{"compound": "calcium thiosilicate(010) surface", "space_group": "Fddd", "system": "11.9 Å thick film", "method": "N12", "electron affinity [eV]": 3.0}
{"compound": "BaAl2Te4(101) surface", "space_group": "P4/nbm", "system": "5.2 Å thick film", "method": "r2SCAN", "electron affinity [eV]": 2.9}
{"compound": "SrFeO6I(11-20) surface", "space_group": "P312", "system": "10.4 Å thick film", "method": "r2SCAN", "remark": "not the ground state", "electron affinity [eV]": 5.1}
{"compound": "ordered Mg0.5Zn0.5O(100) surface", "space_group": "Pmmn", "system": "7.5 Å thick film", "method": "HSE06", "electron affinity [eV]": 3.6}
{"compound": "Cs2HgClBr3", "space_group": "Immm", "system": "(100) surface, 8.2 Å film", "method": "HISS+SOC", "electron affinity [eV]": 3.4}
{"compound": "AgGaSTe(010) surface", "space_group": "Cc", "system": "8.4 Å thick film", "method": "HSE06", "electron affinity [eV]": 3.7}
{"compound": "In2Ga2BAs5(010) surface", "space_group": "Cm", "system": "7.9 Å thick film", "method": "HSEsol", "electron affinity [eV]": 3.9}
{"compound": "ordered Sn0.5Ge0.5Te(100) surface", "space_group": "Fdd2", "system": "15.1 Å thick film", "method": "HISS+SOC", "electron affinity [eV]": 4.2}
{"compound": "RbHgBr3(001) surface", "space_group": "C2/m", "system": "20.4 Å thick film", "method": "HSE06", "electron affinity [eV]": 3.6}
{"compound": "NaBeP(11-20) surface", "space_group": "P63/mmc", "system": "9.2 Å thick film", "method": "LDA", "electron affinity [eV]": 3.2}
{"compound": "ErTlSe2(11-20) surface", "space_group": "R-3m", "system": "4.1 Å thick film", "method": "r2SCAN", "electron affinity [eV]": 4.6}
{"compound": "MgCd3S2Te2(010) surface", "space_group": "Cm", "system": "10.9 Å thick film", "method": "r2SCAN", "electron affinity [eV]": 3.8}